Crystal, Case, Functional, Remark, Result
gas-phase reaction BHI2 → BHI + I, -, CCSD(T)//PBE0-D3(BJ), not checked against measurements, bond dissociation enthalpy at 298 K 341.7 kJ/mol
gas-phase reaction GaCl3(OH2) → GaCl3 + H2O, -, PBE0-D3(BJ), this method missed its lab check, bond dissociation enthalpy at 298 K 76.4 kJ/mol; reaction entropy at 298 K and 1 bar 125 J/(mol K)
gas-phase reaction Te(iPr)Cl → TeCl + iPr, -, PBE0-D3(BJ), spin-orbit coupling is treated only roughly, bond dissociation enthalpy at 298 K 200.0 kJ/mol; reaction entropy at 298 K and 1 bar 168 J/(mol K)
the gas-phase reaction AlH2Et → AlH2 + Et, -, CCSD(T)//PBE0-D3(BJ), not checked against measurements, bond dissociation enthalpy at 298 K 318.7 kJ/mol
gas-phase reaction Sn(SH)4 → Sn(SH)3 + SH, -, PBE0-D3(BJ), not checked against measurements, bond dissociation enthalpy at 298 K 277.3 kJ/mol; reaction entropy at 298 K and 1 bar 156 J/(mol K)
gas-phase reaction GaMe2(hfac) → GaMe2 + hfac, hfac: hexafluoroacetylacetonato, ωB97M-V//PBE0-D3(BJ), not checked against measurements, bond dissociation enthalpy at 298 K 473.7 kJ/mol; Gibbs energy of reaction at 298 K and 1 bar 410 kJ/mol; Gibbs energy of reaction at 500 K and 1 bar 366 kJ/mol; Gibbs energy of reaction at 700 K and 1 bar 322 kJ/mol
gas-phase reaction Bi(OSiMe3)3 → Bi(OSiMe3)2 + OSiMe3, -, r2SCAN-D4//PBE0-D3(BJ), not checked against measurements, bond dissociation enthalpy at 298 K 338.1 kJ/mol
gas-phase reaction SnMe3(NEtMe) → SnMe3 + NEtMe, -, CCSD(T)//PBE0-D3(BJ), not checked against measurements, bond dissociation enthalpy at 298 K 273.1 kJ/mol
the gas-phase reaction AlEt → Al + Et, -, ωB97M-V//PBE0-D3(BJ), not checked against measurements, bond dissociation enthalpy at 298 K 278.2 kJ/mol; Gibbs energy of reaction at 298 K and 1 bar 239 kJ/mol; Gibbs energy of reaction at 500 K and 1 bar 212 kJ/mol; Gibbs energy of reaction at 700 K and 1 bar 185 kJ/mol
gas-phase reaction HfF(NMe2)3 → HfF(NMe2)2 + NMe2, -, PBE0-D3(BJ), not checked against measurements, bond dissociation enthalpy at 298 K 371.9 kJ/mol; reaction entropy at 298 K and 1 bar 192 J/(mol K)
gas-phase reaction Ta(iPr)F4 → TaF4 + iPr, -, ωB97M(2)//PBE0-D3(BJ), -, bond dissociation enthalpy at 298 K 269.2 kJ/mol
gas-phase reaction BMe2Et → BMe2 + Et, -, PBE0-D3(BJ), not checked against measurements, bond dissociation enthalpy at 298 K 402.3 kJ/mol; reaction entropy at 298 K and 1 bar 191 J/(mol K)
the gas-phase reaction ScCp2(OH) → ScCp2 + OH, -, CCSD(T)//PBE0-D3(BJ), not checked against measurements, bond dissociation enthalpy at 298 K 499.0 kJ/mol
the gas-phase reaction Ga(iBu)3 → Ga(iBu)2 + iBu, -, PBE0-D3(BJ), not checked against measurements, bond dissociation enthalpy at 298 K 290.8 kJ/mol; reaction entropy at 298 K and 1 bar 222 J/(mol K)
gas-phase reaction ZrMe(OMe)3 → ZrMe(OMe)2 + OMe, -, ωB97M-V//PBE0-D3(BJ), not checked against measurements, bond dissociation enthalpy at 298 K 488.4 kJ/mol; Gibbs energy of reaction at 298 K and 1 bar 435 kJ/mol; Gibbs energy of reaction at 500 K and 1 bar 396 kJ/mol; Gibbs energy of reaction at 700 K and 1 bar 357 kJ/mol
the gas-phase reaction Mo(NtBu)2Et2 → Mo(NtBu)2Et + Et, -, ωB97M(2)//PBE0-D3(BJ), -, bond dissociation enthalpy at 298 K 266.7 kJ/mol
gas-phase reaction Mo(CO)5(PF3) → Mo(CO)4(PF3) + CO, -, CCSD(T)//PBE0-D3(BJ), -, bond dissociation enthalpy at 298 K 163.0 kJ/mol
gas-phase reaction Y(SiH3)Cl2 → YCl2 + SiH3, -, PBE0-D3(BJ), not checked against measurements, bond dissociation enthalpy at 298 K 232.0 kJ/mol; reaction entropy at 298 K and 1 bar 131 J/(mol K)
gas-phase reaction PbMe4 → PbMe3 + Me, -, ωB97M-V//PBE0-D3(BJ), -, bond dissociation enthalpy at 298 K 240.5 kJ/mol; Gibbs energy of reaction at 298 K and 1 bar 191 kJ/mol; Gibbs energy of reaction at 500 K and 1 bar 156 kJ/mol; Gibbs energy of reaction at 700 K and 1 bar 121 kJ/mol
gas-phase reaction PbMe → Pb + Me, -, r2SCAN-D4//PBE0-D3(BJ), spin-orbit coupling is treated only roughly, bond dissociation enthalpy at 298 K 129.8 kJ/mol
the gas-phase reaction Pt(CO)3 → Pt(CO)2 + CO, -, PBE0-D3(BJ), not checked against measurements, bond dissociation enthalpy at 298 K 99.9 kJ/mol; reaction entropy at 298 K and 1 bar 146 J/(mol K)
gas-phase reaction LaCl2(NHMe) → LaCl2 + NHMe, -, PBE0-D3(BJ), not checked against measurements, bond dissociation enthalpy at 298 K 375.1 kJ/mol; reaction entropy at 298 K and 1 bar 157 J/(mol K)
gas-phase reaction GeH3I → GeH2I + H, -, ωB97M(2)//PBE0-D3(BJ), -, bond dissociation enthalpy at 298 K 343.0 kJ/mol
gas-phase reaction Cu(hfac)(py) → Cu(hfac) + pyridine, "hfac: hexafluoroacetylacetonato, py: pyridine", r2SCAN-D4//PBE0-D3(BJ), this method missed its lab check, bond dissociation enthalpy at 298 K 172.1 kJ/mol
gas-phase reaction ZrH(OMe)3 → Zr(OMe)3 + H, -, ωB97M(2)//PBE0-D3(BJ), not checked against measurements, bond dissociation enthalpy at 298 K 309.0 kJ/mol
gas-phase reaction Si(OtBu)4 → Si(OtBu)3 + OtBu, -, PBE0-D3(BJ), not checked against measurements, bond dissociation enthalpy at 298 K 502.6 kJ/mol; reaction entropy at 298 K and 1 bar 227 J/(mol K)
gas-phase reaction HfCp2(NMe2)2 → HfCp2(NMe2) + NMe2, -, PBE0-D3(BJ), not checked against measurements, bond dissociation enthalpy at 298 K 293.0 kJ/mol; reaction entropy at 298 K and 1 bar 201 J/(mol K)
the gas-phase reaction As(vinyl)3 → As(vinyl)2 + vinyl, -, ωB97M-V//PBE0-D3(BJ), not checked against measurements, bond dissociation enthalpy at 298 K 280.2 kJ/mol; Gibbs energy of reaction at 298 K and 1 bar 230 kJ/mol; Gibbs energy of reaction at 500 K and 1 bar 194 kJ/mol; Gibbs energy of reaction at 700 K and 1 bar 158 kJ/mol
the gas-phase reaction AsCl2(NEt2) → AsCl2 + NEt2, -, CCSD(T)//PBE0-D3(BJ), not checked against measurements, bond dissociation enthalpy at 298 K 252.8 kJ/mol
gas-phase reaction MoO2(Me-amd)2 → MoO2(Me-amd) + Me-amd, "Me-amd: N,N'-dimethylacetamidinato", ωB97M(2)//PBE0-D3(BJ), not checked against measurements, bond dissociation enthalpy at 298 K 298.0 kJ/mol
the gas-phase reaction BBr3(py) → BBr3 + pyridine, py: pyridine, r2SCAN-D4//PBE0-D3(BJ), this method missed its lab check, bond dissociation enthalpy at 298 K 116.7 kJ/mol
gas-phase reaction TiCl(OMe)3 → Ti(OMe)3 + Cl, -, r2SCAN-D4//PBE0-D3(BJ), -, bond dissociation enthalpy at 298 K 444.8 kJ/mol